Simulation summary

formula & space group & system & theory & remark & result \\
\hline
V_O defect in the interface region of a-Al2O3 on a-InGaZn4O7 & - & interface 1, depth 5.2 Å into a-Al2O3, first shell of 3 Al, Fermi energy at the a-InGaZn4O7 VBM, molecular O2 as reference & DFT (r2SCAN) & one site in one model; a nearby site is lower; a lower state of another sort isn't counted; includes a wider rearrangement of the stack; not converged with the cell's size; a lower structure may be missing; not checked against measurements & formation energy, charge state +2 0.75 eV \\
OH-terminated amorphous HfO2 (6.7 OH nm⁻²) & - & reaction OH* + pyrrole → NC4H4* + H2O, A = 1.19 nm², P = 10 Pa & transition-state theory on rev-vdW-DF2//r2SCAN+rVV10 & not checked against measurements; one patch of a glass that a learned potential made & −kB d ln k_des/d(1/T) of the gaseous product at 250 °C 0.84 eV; base-10 logarithm of the product desorption rate constant in s⁻¹ at 250 °C 8.2 \\
Y5Si3C & P63/mcm, no. 193 & after r2SCAN structural relaxation & r2SCAN with spin–orbit coupling & - & (ρ₀λ)_a, constant mean free path 65.0 ×10⁻¹⁶ Ω m²; ρλ along the c axis at constant λ 14.8 ×10⁻¹⁶ Ω m²; ρ0λ from the directionally averaged conductivity in the constant-mean-free-path approximation 30.6 ×10⁻¹⁶ Ω m² \\
pristine Cu(100) & - & ordered monolayer of the thiol C8H18S (R-SH → RS* + ½ H2, R = octyl), coverage 5.26 molecules nm⁻², 2 per surface cell & BEEF-vdW on rev-vdW-DF2 geometries & not checked against measurements; without the metal adatoms that real thiolates bind & per-molecule reaction energy ΔEr (from the uncoated surface and gaseous reactant, ΔEr < 0 favorable) -1.36 eV \\
amorphous Ga-Zn oxide (Ga:Zn = 5:1) & - & O atom (bonded to 3 Ga; 2.92 Å from the defect) at an O vacancy holding one H (charge +1; as H on metal; the missing O was bonded to 3 Ga; nearest metals Ga at 1.8 Å, Ga at 2.2 Å, Ga at 2.4 Å, Ga at 3.3 Å and Ga at 3.5 Å) & HSE06 on r2SCAN geometries & such values missed their lab check; a learned potential made the glass & nuclear quadrupole coupling constant C_Q of ¹⁷O 5.17 MHz \\
hydrogen-terminated silicon (100)-(2×1) with one hydrogen atom at each end of every dimer & - & band of the antisymmetric Si-Cl stretch of Cl bonded to Si (2 modes per cell) at the reacting site after the step Si-H* + SiCl4 → Si-SiCl3* + HCl, cell area 1.2 nm² & DFT-PBEsol & the product may have lower forms & intensity-weighted band center in the harmonic approximation 556 cm^-1 \\
amorphous InGaZnO4 of low density (4.75 g/cm³) & - & O atom (bonded to 1 In and 2 Ga; 3.20 Å from the defect) at interstitial H (charge -1; as H on metal; nearest metals Ga at 1.5 Å, In at 3.0 Å, Ga at 3.2 Å, Ga at 3.4 Å and Ga at 3.5 Å) & DFT (r2SCAN) & such values missed their lab check; a learned potential made the glass; usually not the lowest form at this charge & nuclear quadrupole coupling constant C_Q of ¹⁷O 5.01 MHz; ηQ 0.83 \\
α-quartz SiO2 & P3221 & Ir on Si's site, net spin 2 μB at charge +1 and 3 μB at charge 0, in a metastable form at charge +1 & HISS + one-dimensional multiphonon theory with HSE06 coupling & from an extrapolated curve; such values missed their lab check badly, and real capture can be far faster & direct NMP hole capture cross section, 300 K, charge state 0 2.9e-17 cm² \\
free-standing α-Al2O3(0001) thin film (corundum, R-3c, 8 cation layers) & - & indexed in a 4.8 × 4.8 × 13.0 Å basis, double-sided replacement of oxygen with NH, 1 per side per 20 Å² cell & r2SCAN+rVV10 & not checked against measurements & interlayer relaxation between cation layers 1 and 2 relative to the bulk (numbered from the surface, averaged over both faces) -20.5 %; interlayer relaxation between cation layers 2 and 3 relative to the bulk (numbered from the surface, averaged over both faces) 2.6 %; interlayer relaxation between cation layers 3 and 4 relative to the bulk (numbered from the surface, averaged over both faces) 0.9 %; interlayer relaxation between cation layers 4 and 5 relative to the bulk (numbered from the surface, averaged over both faces) -0.4 % \\
Si2Cl6* → SiCl2SiCl3* + Cl* on Co/Si-terminated CoSi(100) & - & - & r2SCAN+rVV10//rev-vdW-DF2 & the same calculation in rev-vdW-DF2 missed its lab check; the slab's lower magnetic state isn't used & activation barrier relative to the adsorbed reactant 0.21 eV; transition-state energy referenced to the vapour-phase reactant -1.65 eV \\
reaction ZrCl3(NSi2H6)(g) + e⁻ → ZrCl3(g) + NSi2H6⁻(g) & - & - & PBE0-D3(BJ)//ωB97X-D3(BJ) & not checked against measurements & reaction threshold energy from thermochemistry at 0 K 1.68 eV \\
substitutional Mo at one Se site next to a vacant Se site in the same Se plane of freestanding single-layer 2H-MoSe2 & - & - & hybrid DFT (HSE06) & such values missed their lab check & (+1/0) defect level above the top of the valence band 0.36 eV; (+1/0) defect level below the bottom of the conduction band 1.61 eV; (+1/0) charge transition level relative to the vacuum level -5.36 eV; (0/-1) defect level above the top of the valence band 1.39 eV; (0/-1) defect level below the bottom of the conduction band 0.58 eV; (0/-1) charge transition level relative to the vacuum level -4.33 eV \\